MgLa2Pt3Sn4 (space group C222), Ga substituting for Sn (site 3 of 3), 1 in 12 by r2SCAN => lattice constant a 6.369 Å, lattice constant b 6.367 Å, lattice constant c 11.33 Å, mean distance from the doped site to its 5 nearest neighbours 2.589 Å, change in volume per atom -1.037 %
Mg5P8 (space group No. 12), Sc replacing Mg (Sc_Mg) (site 3 of 3), 1 in 10 by r2SCAN => lattice constant a 6.442 Å, lattice constant b 11.13 Å, lattice constant c 6.995 Å, mean distance from the doped site to its 6 nearest neighbours 2.708 Å, change in volume per atom 0.027 %
MgTi4InC2 (space group No. 187) by r2SCAN => lattice constant a 3.114 Å, lattice constant c 14.55 Å
SrPdCuGe2 (space group No. 119) by r2SCAN => lattice constant a 4.338 Å, lattice constant c 10.21 Å
ZrWGe (space group Pnma) by r2SCAN => lattice constant a 7.029 Å, lattice constant b 3.580 Å, lattice constant c 8.325 Å
RbBaHgBi (space group No. 216) by HSE06 => lattice constant a 8.590 Å, density 6.626 g/cm³, mean distance to the nearest neighbour 3.720 Å, shortest distance between two atoms 3.720 Å
tetragonal iron disilicide, Sc replacing Fe (Sc_Fe), 1 in 8 by r2SCAN (remark: doubtful) => lattice constant a 2.755 Å, lattice constant c 5.181 Å, mean distance from the doped site to its 8 nearest neighbours 2.587 Å, change in volume per atom 7.183 %
In2Ga2P3As (space group No. 156) by HSE06 => lattice constant a 4.040 Å, lattice constant c 13.38 Å, density 4.712 g/cm³, mean distance to the nearest neighbour 2.460 Å, shortest distance between two atoms 2.386 Å